Q: What does PBE0-D3(BJ)/SMD//B3LYP-D4 give for the transformation of SiF3(OSiH3) + H3PO4 into SiF3(OP(O)(OH)2) + SiH3(OH) with H2O as the solvent (1 M undissociated species in pure water, implicit solvent only) (remark: checked against only a few measurements)?
A: The reaction Gibbs energy ΔrG at 25 °C is 25.7 kJ/mol.

Q: What does r²SCAN with a full core hole give for an O atom (neighbours Ga at 1.83 Å (which has 4 O), Zn at 1.98 Å (4 O), In at 2.18 Å (3 O); 3.72 Å from the defect) at an O vacancy (charge 0; the missing O was bonded to 3 In; nearest metals In at 1.9 Å, In at 2.0 Å, In at 3.0 Å, Zn at 3.3 Å and In at 3.6 Å) in amorphous InGaZnO4 with a low mass density of 4.75 g cm⁻³ (1 eV line broadening, absolute energy scale set by the measured peak of ZnO) (remark: such values missed their lab check; a learned potential made the glass)?
A: The oxygen K-edge photoabsorption onset (defined by σ reaching 0.25 Mb) is 531.32 eV, the O K-edge XAS centroid (528–548 eV) is 538.31 eV, the energy of the 1st of 3 peaks in the oxygen K-edge X-ray absorption spectrum is 533.9 eV, the hν at the 2nd of 3 O K-edge absorption maxima is 536.4 eV and the oxygen K-edge NEXAFS peak position (3rd peak out of 3) is 542.6 eV.

Q: What does r²SCAN give for Sn on As's site in zinc-blende GaAs (F-43m) (in its lowest form at each charge)?
A: The isotropic elastic dipole in charge state -1 with the Fermi level at the VBM (positive for lattice expansion) is 5.8 eV.

Q: What does r²SCAN on r²SCAN+rVV10 geometries give for a surface F atom (bonded to Al, and to Ga of the adsorbate; 0.5 Å below the adsorbate-free surface's top heavy atom) beside reacted GaMe3 (split into C2H6Ga (on F) and CH3 (on Al)) on F-terminated amorphous Al2O3 (7.2 F nm⁻²) (surface coverage 0.90 nm⁻²) (remark: one small patch, and a learned potential made the glass; the surface is metastable, as it has a lower form; other products may be lower)?
A: The atoms-in-molecules (AIM) charge on F in the ground state is -0.83 e and the final-state partial charge on F from Bader analysis, including the charge of the core hole is -0.04 e.

Task: estimate the DD-r²SCAN result for Cl_C in 3C-silicon carbide (ground-state configuration in each charge state) (remark: not checked against measurements).
Answer: relaxation volume in charge state +1 with the Fermi level at the valence band maximum 10.9 Å3, charge-state +1 relaxation volume, Fermi level pinned to the conduction band edge 10.6 Å3, slope of defect formation energy vs. (001) biaxial tensile strain, charge state +1, Fermi level at VBM -214 meV/% and strain derivative of the defect formation energy under uniaxial tension along [110], charge state +1, Fermi level at the VBM -114 meV/%

Q: What does LDA on r²SCAN+rVV10 geometries give for a t-ZrO2 (001) slab in vacuum (P42/nmc, 6 cation layers) (2 O replaced with 2 NH per face per 26 Å² surface unit cell, indices based on a 3.6 × 3.6 × 5.2 Å unit cell) (remark: not checked against measurements; sensitive to the arrangement of H)?
A: The absolute vacuum-level difference between the two surfaces is 0.00 eV.

Task: estimate the HSE06 on r²SCAN geometries result for heavily indium-doped germanium (Fd-3m, 3.12% of sites substituted, 1.4×10²¹ cm⁻³) (regularly spaced neutral dopants, constrained to the pristine r2SCAN cell, no SO coupling, CBM assigned to the L point) (remark: not checked against measurements).
Answer: shift of the lowest split CBM level upon doping 0.033 eV, Bloch spectral weight of the lowest-lying level of the split CB edge 73 %, energy shift on doping of the second-lowest component of the split conduction band minimum 0.365 eV and unfolding weight of the second CBM sublevel in order of increasing energy 18 %

Task: estimate the r²SCAN+rVV10 result for an O atom (in H3O3Si; bonded to H and O; accepting an H bond from O, donating an H bond to O) of the adsorbed product of the step O-SiH3* + O3 → O-SiH2(OOOH)* (earlier: SiH3(NiPr2) binds at O-H and loses NiPr2 as HNiPr2) on α-cristobalite SiO2(101) surface with 4.9 single silanol groups per nm² (surface coverage 0.61 nm⁻²) (remark: the product may have lower forms).
Answer: interatomic distance between bonded O and H atoms 0.98 angstrom, O–O bond length 1.42 angstrom, H···acceptor distance of the hydrogen bond accepted from O 1.90 angstrom, length of the hydrogen bond donated to oxygen, measured between H and the acceptor 1.87 angstrom and height above the topmost non-hydrogen atom of the adsorbate-free surface 1.4 angstrom

Task: estimate the r²SCAN result for missing O atom with 2 H atoms added, near the boundary of amorphous Al2O3 on amorphous InGaZn4O7 (0.1 Å from interface 1 on the amorphous Al2O3 side) (remark: one site in one model; a nearby site is lower; a lower state of another sort isn't counted; a lower structure may be missing; the passivant doesn't stay bonded at the defect; not checked against measurements).
Answer: Eb relative to 2 free H atoms (positive if bound), EF at the VBM of a-InGaZn4O7 7.09 eV and total detachment energy of 2 H to free atoms, Fermi level at midgap of amorphous InGaZn4O7 5.77 eV

Q: What does r²SCAN give for Li2AuSn2 (I41/amd) (relaxed using the r2SCAN functional)?
A: The ballistic-limit conductance per cross-sectional area, current crossing the (001) plane is 0.322 ×10¹⁵ S/m², the ballistic-limit conductance per cross-sectional area, current crossing the (100) plane is 0.421 ×10¹⁵ S/m², the ballistic-limit conductance per cross-sectional area, current crossing the (110) plane is 0.424 ×10¹⁵ S/m², the ballistic-limit conductance per cross-sectional area, current crossing the (101) plane is 0.419 ×10¹⁵ S/m² and the ballistic-limit conductance per cross-sectional area, current crossing the (111) plane is 0.422 ×10¹⁵ S/m².

Q: What does r²SCAN+rVV10//rev-vdW-DF2 give for the reaction TaH2Cp2* → TaH2(Cp)* + (Cp)* on Si-terminated TaSi2(10-12) (remark: this method puts whole depositions too far uphill; the surface itself rearranges)?
A: The ΔEr (each adsorbed species calculated separately) is -0.87 eV.

Task: estimate the r²SCAN+rVV10//rev-vdW-DF2 result for the elementary step CH3NH* → CH3* + NH* on the Mo/N termination of β-Mo2N(001) (remark: not checked against measurements).
Answer: ΔEr (each adsorbed species calculated separately) -0.48 eV

Q: What does transition-state theory on HSE06-D3(BJ) on r²SCAN+rVV10 geometries give for a single H2O molecule on a free-standing nanoporous h-BN monolayer (one N and its three nearest neighbours removed, 6 pore-edge atoms substituted by O) (remark: not checked against measurements; rough, by a factor of ten or more; no tunnelling)?
A: The log10(k/s⁻¹) for crossing the permeation barrier, per pore, from the gas at 1 bar and 25 °C is -5.3 and the log10(k/s⁻¹) for crossing the permeation barrier, per pore, from the gas at 1 bar and 400 °C is 0.2.

Task: estimate the CCSD(T)//ωB97X-D3(BJ) result for dissociative electron attachment to gas-phase CBr2I2 yielding CBrI2⁻ + Br (remark: not checked against measurements).
Answer: thermochemical reaction threshold ΔE(0 K) -0.26 eV

Q: What does transition-state theory with Eckart tunneling on PW6B95-D3(BJ)//ωB97X-D3(BJ) give for the gas-phase abstraction RhCl3 + H → RhCl2 + HCl (remark: not checked against measurements; in ωB97M-V at 300 °C it's limited by collisions, so only an upper bound; a ground state's spin is unsure; needs a change of spin, so may be far slower; overstated, as the saddle lies below the reactants)?
A: The decadic logarithm of the limiting high-pressure rate coefficient k∞ (cm³ molecule⁻¹ s⁻¹) for reaction on the doublet surface at 100 °C is -8.7, the decadic logarithm of the limiting high-pressure rate coefficient k∞ (cm³ molecule⁻¹ s⁻¹) for reaction on the doublet surface at 200 °C is -8.6, the decadic logarithm of the limiting high-pressure rate coefficient k∞ (cm³ molecule⁻¹ s⁻¹) for reaction on the doublet surface at 300 °C is -8.6 and the decadic logarithm of the limiting high-pressure rate coefficient k∞ (cm³ molecule⁻¹ s⁻¹) for reaction on the doublet surface at 400 °C is -8.5.

Task: estimate the harmonic transition-state theory on r²SCAN+rVV10//rev-vdW-DF2 result for CH3N* → CH2N* + H* on Mo(111) (remark: the same calculation in rev-vdW-DF2 missed its lab check on barriers).
Answer: lg(k_fwd/s⁻¹) at 200 °C 8.6, lg(k_fwd/s⁻¹) at 300 °C 9.2, lg(k_fwd/s⁻¹) at 400 °C 9.7 and log10 of the backward rate constant in site⁻¹ s⁻¹ at 300 °C and unit coverages 6.2